Simulation summary

According to DFT-r2SCAN, CaCuAs [I4₁md] has a density of states within about 0.2 eV of the Fermi energy of 0.232 states/eV per atom.

According to WC, BaZrN₂ [R3̄m] has a density of states within about 0.2 eV of the Fermi energy of 0.170 states/eV per atom and a Fermi-surface average of v_F of 2.837 10⁵ m/s.

According to DFT-HSE06, Nb₃Mo₂WC₂N₄ [Cm] has a V/N of 10.4 Å3/atom.

According to DFT-PBEsol, Y₃C [R3̄m] (at 0.5 GPa) has a V/N of 24.3 Å3/atom.

According to DFT-r2SCAN, ZnIn2GeO6 [R3] (-2.4% uniaxial strain along [0001]) has a calculated band gap of 2.09 eV.

At the DFT-r2SCAN level, Fr₄NaAg₃S₄ [C2/m] (at 1 GPa) shows a hole effective mass (harmonic mean over directions) of 1.160 m0.

At the DFT-r2SCAN level, Hf₈NiCo₃ [P4/mmm] (+0.75% biaxial strain in the (001) plane) shows a density of states within about 0.4 eV of the Fermi energy of 0.833 states/eV per atom, a spin polarisation near the Fermi level of -6.10 %, a highest spin magnetic moment among all atomic sites of 1.506 μ_B, an E(ε) − E(0) of 1.394 meV/atom and a ⟨σ_∥⟩ (tension positive) of 1.336 GPa.

At the Stillinger-Weber (force field) level, HgZnSe2 [Cm] (+0.75% uniaxial strain along [11-20]) shows a V/N of 25.3 Å3/atom.

At the HSE03 level, FeCoPd₆ [P4/mmm] (-1.5% biaxial strain in the (001) plane) shows a density of states within about 0.2 eV of the Fermi energy of 0.494 states/eV per atom, a spin polarisation near the Fermi level of -54.72 % and a highest spin magnetic moment among all atomic sites of 3.782 μ_B.

At the SCAN+rVV10 level, BaMo₂O₄ [Imma] (remark: doubtful) shows a hole effective mass (harmonic mean over directions) of 1.830 m0.

At the DFT (LDA) level, ScBiRu₂O₆ [C2/m] (remark: doubtful: it includes the strain energy of another functional's geometry) shows a ΔH_f of -1.59 eV per atom.

At the N12 level, AlInTa₂O₈ [Cm] (remark: doubtful) shows a CBM effective mass of 1.99 m0.

At the DFT-PBEsol level, CoNi₃Sn₂ [P3̄m1] (-3.6% biaxial strain in the (0001) plane, other dimensions held) shows a calculated band gap of 0.00 eV.

According to PET-MAD-S 1.6 (machine-learned potential), ScHfPb [P4/nmm] (remark: without LO-TO splitting) has a highest optical phonon frequency at Γ of 187 cm^-1.

According to DFT-r2SCAN, Co₃Ir [Immm] has a net magnetization of 1.74 μ_B/atom.

According to DFT-r2SCAN, Sr2PdLiAs2 [P-6m2] (+1% uniaxial strain along [010]) has a density of states within about 0.2 eV of the Fermi energy of 0.476 states/eV per atom, an E(ε) − E(0) of 0.762 meV/atom and a uniaxial stress σ (positive in tension) of 1.075 GPa.